DFT results

- interstitial H in amorphous Ga-Zn-O with an Ga/Zn atomic ratio of 1/1, Δμ = 0 relative to ½H2, EF = CBM, sample 1 with 162 atoms: HSE06 (remark: a learned potential made the glass; not checked against measurements; includes a lasting rearrangement of the glass) formation energy at the most stable site (charge -1, as a hydroxyl beside two trapped electrons) -0.03 eV
- interstitial hydrogen in amorphous InGaZnO4 quenched at 270 K/ps, Δμ = 0 relative to ½H2, EF = CBM, sample 8 with 168 atoms: HISS (remark: a learned potential made the glass; not checked against measurements; includes a lasting rearrangement of the glass) formation energy at the most stable site (charge -1, as a hydroxyl beside two trapped electrons) -0.57 eV
- oxygen vacancy (V_O) in amorphous indium gallium zinc oxide with In:Ga:Zn = 4:1:1, Δμ = 0 relative to ½O2, EF = CBM, sample 7 with 174 atoms: HISS (remark: a learned potential made the glass; not checked against measurements; corrected for the glass's own relaxation) formation energy at the most stable site (charge 0) 2.76 eV
- an O vacancy in amorphous Ga-Zn oxide (Ga:Zn = 1:2), 156-atom sample no. 2, Fermi level at the conduction band minimum, against ½O2: HSE06 (remark: a learned potential made the glass; not checked against measurements) formation energy at the most stable site (charge +2) 2.70 eV
- H interstitial in 3:1:1 (In:Ga:Zn) amorphous In-Ga-Zn oxide, Δμ = 0 relative to ½H2, EF = CBM, sample 4 with 168 atoms: HISS (remark: a learned potential made the glass; not checked against measurements; includes a lasting rearrangement of the glass) formation energy at the most stable site (charge -1, as a hydroxyl beside two trapped electrons) 0.70 eV
- oxygen vacancy in amorphous Ga2O3, Δμ = 0 relative to ½O2, EF = CBM, sample 6 with 180 atoms: r2SCAN (remark: a learned potential made the glass; not checked against measurements) formation energy at the most stable site (charge 0) 3.05 eV
- interstitial H in amorphous In-Zn oxide (In:Zn = 5:1), 174-atom sample no. 2, Fermi level at the conduction band minimum, against ½H2: DD-PBE0 (remark: a learned potential made the glass; not checked against measurements) formation energy at the most stable site (charge +1) -1.34 eV, formation energy at the most stable site (charge -1, counting only the hydride at -1) 0.95 eV, formation energy at the most stable site (charge -1, as a hydroxyl beside two trapped electrons) 0.23 eV
- oxygen vacancy (V_O) in amorphous indium gallium zinc oxide with In:Ga:Zn = 10:1:1, sample average, EF set to the CBM, μ = ½E(O2): HISS (remark: a learned potential made the glass; not checked against measurements) formation energy at the most stable site (charge +2) 2.01 eV, formation energy at the most stable site (charge 0) 2.56 eV
- an O vacancy in amorphous In-Zn oxide (In:Zn = 2:1), 168-atom sample no. 2, Fermi level at the conduction band minimum, against ½O2: HSE06 (remark: a learned potential made the glass; not checked against measurements) formation energy at the most stable site (charge +2) 1.05 eV
- vacant O site in amorphous Ga–Zn oxide (Ga:Zn = 5:1), Δμ = 0 relative to ½O2, EF = CBM, sample 1 with 174 atoms: HSE06 (relaxed in HSE06) (remark: a learned potential made the glass; not checked against measurements) formation energy at the most stable site (charge 0) 2.75 eV
- H interstitial in 1:3:6 (In:Ga:Zn) amorphous In-Ga-Zn oxide, Δμ = 0 relative to ½H2, EF = CBM, sample 4 with 154 atoms: HSE06 (relaxed in HSE06) (remark: a learned potential made the glass; not checked against measurements; includes a lasting rearrangement of the glass) formation energy at the most stable site (charge -1, as a hydroxyl beside two trapped electrons) -1.06 eV
- vacant O site in amorphous In–Ga oxide (In:Ga = 2:1), sample average, EF set to the CBM, μ = ½E(O2): HSE06 (relaxed in HSE06) (remark: a learned potential made the glass; not checked against measurements) formation energy at the most stable site (charge +2) 1.40 eV, formation energy at the most stable site (charge 0) 2.34 eV
- an O vacancy in amorphous In-Zn oxide (In:Zn = 1:2), 156-atom sample no. 1, Fermi level at the conduction band minimum, against ½O2: HISS (remark: a learned potential made the glass; not checked against measurements) formation energy at the most stable site (charge +2) 2.82 eV, formation energy at the most stable site (charge 0) 3.09 eV
- vacant O site in amorphous In–Ga oxide (In:Ga = 1:2), Δμ = 0 relative to ½O2, EF = CBM, sample 4 with 180 atoms: HSE06 (relaxed in HSE06) (remark: a learned potential made the glass; not checked against measurements; corrected for the glass's own relaxation) formation energy at the most stable site (charge +2) 2.50 eV
- interstitial H in amorphous In-Zn-O with an In/Zn atomic ratio of 1/5, Δμ = 0 relative to ½H2, EF = CBM, sample 6 with 150 atoms: DD-PBE0 (remark: a learned potential made the glass; not checked against measurements) formation energy at the most stable site (charge +1) -0.71 eV, formation energy at the most stable site (charge -1, counting only the hydride at -1) 0.24 eV
- H interstitial in 1:1:4 (In:Ga:Zn) amorphous In-Ga-Zn oxide, sample average, EF set to the CBM, μ = ½E(H2): HISS (remark: a learned potential made the glass; not checked against measurements) formation energy at the most stable site (charge +1) -0.77 eV, formation energy at the most stable site (charge -1, counting only the hydride at -1) 0.18 eV
- H interstitial in 1:4:1 (In:Ga:Zn) amorphous In-Ga-Zn oxide, Δμ = 0 relative to ½H2, EF = CBM, sample 6 with 174 atoms: HSE06 (remark: a learned potential made the glass; not checked against measurements; includes a lasting rearrangement of the glass) formation energy at the most stable site (charge -1, as a hydroxyl beside two trapped electrons) -0.51 eV
- vacant O site in amorphous Ga–Zn oxide (Ga:Zn = 2:1), Δμ = 0 relative to ½O2, EF = CBM, sample 7 with 168 atoms: HISS (remark: a learned potential made the glass; not checked against measurements) formation energy at the most stable site (charge 0) 3.22 eV
- an O vacancy in amorphous In-Zn oxide (In:Zn = 1:1), mean over samples, Fermi level at the conduction band minimum, against ½O2: DD-PBE0 (remark: a learned potential made the glass; not checked against measurements) formation energy at the most stable site (charge +2) 2.11 eV, formation energy at the most stable site (charge 0) 2.26 eV
- oxygen vacancy (V_O) in amorphous indium gallium zinc oxide with In:Ga:Zn = 2:1:3, Δμ = 0 relative to ½O2, EF = CBM, sample 1 with 162 atoms: r2SCAN (remark: a learned potential made the glass; not checked against measurements) formation energy at the most stable site (charge +2) 1.02 eV
- interstitial H in amorphous In-Ga-Zn oxide (In:Ga:Zn = 1:2:1), 171-atom sample no. 5, Fermi level at the conduction band minimum, against ½H2: r2SCAN (remark: a learned potential made the glass; not checked against measurements) formation energy at the most stable site (charge +1) -0.79 eV, formation energy at the most stable site (charge -1, counting only the hydride at -1) 0.29 eV
- H interstitial in 2:2:1 (In:Ga:Zn) amorphous In-Ga-Zn oxide, Δμ = 0 relative to ½H2, EF = CBM, sample 6 with 168 atoms: HSE06 (relaxed in HSE06) (remark: a learned potential made the glass; not checked against measurements; includes a lasting rearrangement of the glass) formation energy at the most stable site (charge -1, as a hydroxyl beside two trapped electrons) -0.04 eV
- an O vacancy in amorphous In-Ga-Zn oxide (In:Ga:Zn = 2:3:1), 174-atom sample no. 3, Fermi level at the conduction band minimum, against ½O2: DD-PBE0 (remark: a learned potential made the glass; not checked against measurements) formation energy at the most stable site (charge +2) 3.08 eV, formation energy at the most stable site (charge 0) 2.37 eV
- amorphous In2O3 containing an H_i defect, Δμ = 0 relative to ½H2, EF = CBM, sample 1 with 180 atoms: HSE06 (remark: a learned potential made the glass; not checked against measurements) formation energy at the most stable site (charge +1) -1.60 eV, formation energy at the most stable site (charge -1, counting only the hydride at -1) 1.36 eV
- H interstitial in 3:2:1 (In:Ga:Zn) amorphous In-Ga-Zn oxide, Δμ = 0 relative to ½H2, EF = CBM, sample 2 with 174 atoms: HSE06 (remark: a learned potential made the glass; not checked against measurements; includes a lasting rearrangement of the glass) formation energy at the most stable site (charge -1, as a hydroxyl beside two trapped electrons) -0.43 eV
- an O vacancy in amorphous In-Ga oxide (In:Ga = 3:1), mean over samples, Fermi level at the conduction band minimum, against ½O2: DD-PBE0 (remark: a learned potential made the glass; not checked against measurements) formation energy at the most stable site (charge +2) 1.93 eV, formation energy at the most stable site (charge 0) 2.31 eV
- interstitial H in amorphous In-Ga-O with an In/Ga atomic ratio of 1/5, Δμ = 0 relative to ½H2, EF = CBM, sample 3 with 180 atoms: HISS (remark: a learned potential made the glass; not checked against measurements) formation energy at the most stable site (charge +1) -0.74 eV, formation energy at the most stable site (charge -1, counting only the hydride at -1) 0.36 eV
- H interstitial in 2:1:2 (In:Ga:Zn) amorphous In-Ga-Zn oxide, Δμ = 0 relative to ½H2, EF = CBM, sample 5 with 161 atoms: DD-PBE0 (remark: a learned potential made the glass; not checked against measurements) formation energy at the most stable site (charge +1) -0.96 eV, formation energy at the most stable site (charge -1, counting only the hydride at -1) 0.22 eV
- interstitial H in amorphous In-Ga-Zn oxide (In:Ga:Zn = 4:2:3), 168-atom sample no. 2, Fermi level at the conduction band minimum, against ½H2: DD-PBE0 (remark: a learned potential made the glass; not checked against measurements) formation energy at the most stable site (charge +1) -1.05 eV, formation energy at the most stable site (charge -1, counting only the hydride at -1) 0.11 eV, formation energy at the most stable site (charge -1, as a hydroxyl beside two trapped electrons) -0.04 eV
- oxygen vacancy (V_O) in amorphous indium gallium zinc oxide with In:Ga:Zn = 1:1:2, Δμ = 0 relative to ½O2, EF = CBM, sample 1 with 162 atoms: DD-PBE0 (remark: a learned potential made the glass; not checked against measurements) formation energy at the most stable site (charge 0) 2.21 eV